Calculated properties

| Compound | Space group | Functional | Result |
|---|---|---|---|
| LiCaAlF₆ | P3̄1c | r2SCAN | magnetic moment 0.00 μB per atom |
| Ba₂PoTe₄ | C2/m | r2SCAN+rVV10 | volume 40.1 Å³ per atom |